Computed values

With r2SCAN+rVV10, we obtain for hexafluoroacetylacetone (enol) adsorbed on fluorinated bixbyite Y2O3(111), with 3.1 bridging F per nm² (molecular adsorbate, areal density 0.52 nm⁻²) (remark: at best metastable, as a reacted form is lower in r2SCAN+rVV10) an energy cost of deforming the surface to its adsorbed geometry of 1.39 eV, a deformation energy of the adsorbate of 2.26 eV, an adsorbate-slab interaction energy, excluding deformation energies of -6.29 eV and a non-local dispersion part of the adsorption energy of -0.64 eV.
Calculations on adsorbed CF4 on bare Cu(100) (molecular adsorbate, areal density 0.99 nm⁻²) with r2SCAN+rVV10 yield an energy cost of deforming the surface to its adsorbed geometry of 0.00 eV, a deformation energy of the adsorbate of 0.00 eV, an adsorbate-slab interaction energy, excluding deformation energies of -0.21 eV, a non-local dispersion part of the adsorption energy of -0.16 eV, a ZPE change on adsorption of 0.00 eV and a highest harmonic wavenumber of the adsorbate of 1243 cm⁻¹.
Calculations on InMe3 adsorbed on GaAs(100)-(2×2), ending in As-S pairs (coverage 0.78 per nm², intact) with r2SCAN+rVV10 (remark: at best metastable, as a reacted form is lower in r2SCAN+rVV10) yield an energy cost of deforming the surface to its adsorbed geometry of 0.02 eV, a deformation energy of the adsorbate of 0.06 eV, an adsorbate-slab interaction energy, excluding deformation energies of -0.98 eV and a non-local dispersion part of the adsorption energy of -0.40 eV.
With r2SCAN+rVV10, we obtain for SiBr4 adsorbed on bare cubic TaN(100), distorted (coverage 0.65 per nm², intact) (remark: partly dissociated, with a bond stretched by over 18%; the thin slab distorts; the surface is metastable, as it has a lower form; at best metastable, as a reacted form is lower in r2SCAN+rVV10) an energy cost of deforming the surface to its adsorbed geometry of 1.03 eV, a deformation energy of the adsorbate of 6.02 eV, an adsorbate-slab interaction energy, excluding deformation energies of -11.79 eV, a non-local dispersion part of the adsorption energy of -0.78 eV, a ZPE change on adsorption of -0.02 eV and a highest harmonic wavenumber of the adsorbate of 696 cm⁻¹.
With r2SCAN+rVV10, we obtain for pyridine adsorbed on bare monoclinic ZrO2(001) (molecular adsorbate, areal density 0.93 nm⁻²) (remark: the surface is metastable, as it has a lower form; a bond of the surface opens) an energy cost of deforming the surface to its adsorbed geometry of 0.30 eV, a deformation energy of the adsorbate of 0.03 eV, an adsorbate-slab interaction energy, excluding deformation energies of -2.33 eV and a non-local dispersion part of the adsorption energy of -0.38 eV.
Calculations on InMe3 adsorbed on bare zinc-blende ZnS(110) (molecular adsorbate, areal density 0.82 nm⁻²) with r2SCAN+rVV10 yield an energy cost of deforming the surface to its adsorbed geometry of 0.22 eV, a deformation energy of the adsorbate of 0.21 eV, an adsorbate-slab interaction energy, excluding deformation energies of -1.57 eV and a non-local dispersion part of the adsorption energy of -0.39 eV.
Calculations on AlEt3 adsorbed on bare hexagonal La2O3(0001) (coverage 0.83 per nm², intact) with r2SCAN+rVV10 yield an energy cost of deforming the surface to its adsorbed geometry of 0.29 eV, a deformation energy of the adsorbate of 0.65 eV, an adsorbate-slab interaction energy, excluding deformation energies of -3.47 eV and a non-local dispersion part of the adsorption energy of -0.62 eV.
Calculations on TDMAHf on a bare gold (111) surface (molecular adsorbate, areal density 0.86 nm⁻²) with r2SCAN+rVV10 (remark: the real surface's reconstruction is left out) yield an energy cost of deforming the surface to its adsorbed geometry of 0.15 eV, a deformation energy of the adsorbate of 0.95 eV, an adsorbate-slab interaction energy, excluding deformation energies of -3.08 eV and a non-local dispersion part of the adsorption energy of -1.29 eV.
Calculations on W(NtBu)2(NMe2)2 adsorbed on Si(111), with one Cl on each top Si atom (molecular adsorbate, areal density 0.65 nm⁻²) with r2SCAN+rVV10 (remark: the gap nearly closes, so it's sensitive to the cell and method) yield an energy cost of deforming the surface to its adsorbed geometry of 0.00 eV, a deformation energy of the adsorbate of 0.02 eV, an adsorbate-slab interaction energy, excluding deformation energies of -0.65 eV and a non-local dispersion part of the adsorption energy of -0.53 eV.
With r2SCAN+rVV10, we obtain for NH2 on Ge(100)-(2×1) where every dimer carries one SH on one atom and one H on the other, the SH always on the same side of the row (molecular adsorbate, areal density 0.78 nm⁻²) (remark: at best metastable, as a reacted form is lower in r2SCAN+rVV10; a bond of the surface opens) an energy cost of deforming the surface to its adsorbed geometry of 1.55 eV, a deformation energy of the adsorbate of 0.02 eV, an adsorbate-slab interaction energy, excluding deformation energies of -3.11 eV, a non-local dispersion part of the adsorption energy of -0.14 eV, a ZPE change on adsorption of 0.19 eV and a highest harmonic wavenumber of the adsorbate of 3545 cm⁻¹.
Calculations on EtOH adsorbed on α-cristobalite SiO2(101) with 4.9 OCH3 per nm² (molecular adsorbate, areal density 0.61 nm⁻²) with r2SCAN+rVV10 (remark: distant slab atoms move, so it may depend on the cell's size) yield an energy cost of deforming the surface to its adsorbed geometry of 0.07 eV, a deformation energy of the adsorbate of 0.01 eV, an adsorbate-slab interaction energy, excluding deformation energies of -0.62 eV and a non-local dispersion part of the adsorption energy of -0.24 eV.
With r2SCAN+rVV10, we obtain for HCOOH adsorbed on GaN(0001), with NH2 on three in four of the top Ga atoms and NH3 on the rest (coverage 0.95 per nm², intact) (remark: the slab has an unscreened polarization field; at best metastable, as a reacted form is lower in r2SCAN+rVV10) an energy cost of deforming the surface to its adsorbed geometry of 0.14 eV, a deformation energy of the adsorbate of 0.14 eV, an adsorbate-slab interaction energy, excluding deformation energies of -0.92 eV, a non-local dispersion part of the adsorption energy of -0.16 eV, a ZPE change on adsorption of 0.01 eV and a highest harmonic wavenumber of the adsorbate of 2999 cm⁻¹.
Calculations on pyridine adsorbed on AlN(0001), with three F for every four top Al atoms (molecular adsorbate, areal density 1.00 nm⁻²) with r2SCAN+rVV10 (remark: the slab has an unscreened polarization field; a bond of the surface opens) yield an energy cost of deforming the surface to its adsorbed geometry of 1.11 eV, a deformation energy of the adsorbate of 0.05 eV, an adsorbate-slab interaction energy, excluding deformation energies of -3.59 eV and a non-local dispersion part of the adsorption energy of -0.32 eV.
Calculations on CH4 adsorbed on bare tetragonal SrTiO3(001) with TiO2 termination (molecular adsorbate, areal density 0.83 nm⁻²) with r2SCAN+rVV10 (remark: the real surface's reconstruction is left out) yield an energy cost of deforming the surface to its adsorbed geometry of 0.01 eV, a deformation energy of the adsorbate of 0.01 eV, an adsorbate-slab interaction energy, excluding deformation energies of -0.28 eV, a non-local dispersion part of the adsorption energy of -0.12 eV, a ZPE change on adsorption of 0.04 eV and a highest harmonic wavenumber of the adsorbate of 3161 cm⁻¹.
Calculations on adsorbed CpHf(NMe2)3 on an adsorbate-free Ni(111) surface (molecular adsorbate, areal density 1.20 nm⁻²) with r2SCAN+rVV10 (remark: partly dissociated, with a bond stretched by over 18%) yield an energy cost of deforming the surface to its adsorbed geometry of 0.55 eV, a deformation energy of the adsorbate of 5.18 eV, an adsorbate-slab interaction energy, excluding deformation energies of -8.46 eV and a non-local dispersion part of the adsorption energy of -1.53 eV.
With r2SCAN+rVV10, we obtain for GaMe3 adsorbed on fluorinated anatase TiO2(001), with 4.7 terminal F per nm² (coverage 0.78 per nm², intact) (remark: the real surface's reconstruction is left out) an energy cost of deforming the surface to its adsorbed geometry of 0.78 eV, a deformation energy of the adsorbate of 0.48 eV, an adsorbate-slab interaction energy, excluding deformation energies of -2.17 eV and a non-local dispersion part of the adsorption energy of -0.47 eV.
With r2SCAN+rVV10, we obtain for Pt(MeCp)Me3 adsorbed on bare RuAl(110) (molecular adsorbate, areal density 1.00 nm⁻²) (remark: partly dissociated, with a bond stretched by over 18%; at best metastable, as a reacted form is lower in r2SCAN+rVV10) an energy cost of deforming the surface to its adsorbed geometry of 0.45 eV.
Calculations on O2 on fluorinated α-Al2O3(1-102) (8.2 terminal and 8.2 bridging F per nm²) (molecular adsorbate, areal density 0.82 nm⁻²) with r2SCAN+rVV10 (remark: the surface is metastable, as it has a lower form) yield an energy cost of deforming the surface to its adsorbed geometry of 0.00 eV, a deformation energy of the adsorbate of 0.00 eV, an adsorbate-slab interaction energy, excluding deformation energies of -0.14 eV, a non-local dispersion part of the adsorption energy of -0.09 eV, a ZPE change on adsorption of 0.02 eV and a highest harmonic wavenumber of the adsorbate of 1630 cm⁻¹.
With r2SCAN+rVV10, we obtain for GaMe3 adsorbed on hydroxylated MgO(111), with 13.1 bridging OH per nm² (coverage 1.09 per nm², intact) an energy cost of deforming the surface to its adsorbed geometry of 0.56 eV, a deformation energy of the adsorbate of 0.55 eV, an adsorbate-slab interaction energy, excluding deformation energies of -2.21 eV and a non-local dispersion part of the adsorption energy of -0.36 eV.
Calculations on BCl3 on unpassivated GaSb(110) (molecular adsorbate, areal density 0.63 nm⁻²) with r2SCAN+rVV10 yield an energy cost of deforming the surface to its adsorbed geometry of 0.33 eV, a deformation energy of the adsorbate of 1.55 eV, an adsorbate-slab interaction energy, excluding deformation energies of -2.64 eV, a non-local dispersion part of the adsorption energy of -0.34 eV, a ZPE change on adsorption of -0.01 eV and a highest harmonic wavenumber of the adsorbate of 733 cm⁻¹.
With r2SCAN+rVV10, we obtain for octafluorocyclobutane adsorbed on bare InP(110) (molecular adsorbate, areal density 0.68 nm⁻²) an energy cost of deforming the surface to its adsorbed geometry of 0.01 eV, a deformation energy of the adsorbate of 0.02 eV, an adsorbate-slab interaction energy, excluding deformation energies of -0.50 eV and a non-local dispersion part of the adsorption energy of -0.32 eV.
Calculations on NiCp2 adsorbed on Ir(111), with a quarter layer of O in fcc hollows (2×2) (molecular adsorbate, areal density 0.98 nm⁻²) with r2SCAN+rVV10 (remark: partly dissociated, with a bond stretched by over 18%) yield an energy cost of deforming the surface to its adsorbed geometry of 0.28 eV, a deformation energy of the adsorbate of 5.86 eV and an adsorbate-slab interaction energy, excluding deformation energies of -8.08 eV.
Calculations on pyridine adsorbed on fluorinated wurtzite ZnO(0001), with 5.6 bridging F per nm² (molecular adsorbate, areal density 0.92 nm⁻²) with r2SCAN+rVV10 (remark: the slab has an unscreened polarization field; a bond of the surface opens) yield an energy cost of deforming the surface to its adsorbed geometry of 0.37 eV, a deformation energy of the adsorbate of 0.02 eV, an adsorbate-slab interaction energy, excluding deformation energies of -1.96 eV and a non-local dispersion part of the adsorption energy of -0.34 eV.
Calculations on octafluorocyclobutane adsorbed on bare monoclinic HfO2(001) (molecular adsorbate, areal density 0.95 nm⁻²) with r2SCAN+rVV10 (remark: the surface is metastable, as it has a lower form; a bond of the surface opens) yield an energy cost of deforming the surface to its adsorbed geometry of 0.21 eV, a deformation energy of the adsorbate of 0.12 eV, an adsorbate-slab interaction energy, excluding deformation energies of -1.21 eV and a non-local dispersion part of the adsorption energy of -0.43 eV.
Calculations on MeOH adsorbed on fluorinated bixbyite In2O3(111), with 10.1 F per nm² (coverage 0.56 per nm², intact) with r2SCAN+rVV10 (remark: one of several forms of this termination) yield an energy cost of deforming the surface to its adsorbed geometry of 0.26 eV, a deformation energy of the adsorbate of 0.04 eV, an adsorbate-slab interaction energy, excluding deformation energies of -1.69 eV, a non-local dispersion part of the adsorption energy of -0.21 eV, a ZPE change on adsorption of 0.09 eV and a highest harmonic wavenumber of the adsorbate of 3500 cm⁻¹.
With r2SCAN+rVV10, we obtain for RuCp2 adsorbed on β-Si3N4(0001) with 6.0 Cl and 6.0 NH per nm² (coverage 0.67 per nm², intact) an energy cost of deforming the surface to its adsorbed geometry of 0.00 eV, a deformation energy of the adsorbate of 0.00 eV, an adsorbate-slab interaction energy, excluding deformation energies of -0.42 eV and a non-local dispersion part of the adsorption energy of -0.35 eV.
Calculations on adsorbed Mo(CO)6 on bare Ta(110) (molecular adsorbate, areal density 0.81 nm⁻²) with r2SCAN+rVV10 yield an energy cost of deforming the surface to its adsorbed geometry of 0.34 eV, a deformation energy of the adsorbate of 13.54 eV, an adsorbate-slab interaction energy, excluding deformation energies of -24.25 eV and a non-local dispersion part of the adsorption energy of -1.16 eV.
Calculations on SF6 adsorbed on bare rutile SnO2(110) (coverage 0.78 per nm², intact) with r2SCAN+rVV10 yield an energy cost of deforming the surface to its adsorbed geometry of 0.02 eV, a deformation energy of the adsorbate of 0.06 eV, an adsorbate-slab interaction energy, excluding deformation energies of -0.61 eV and a non-local dispersion part of the adsorption energy of -0.30 eV.